DFT results

## monoclinic Mn3Ag2O8 (No. 12), element: H
the filling of voids (r2SCAN+U), in part estimated by learned potentials results
decomposition energy after filling with hydrogen (negative if stable): 9 meV/atom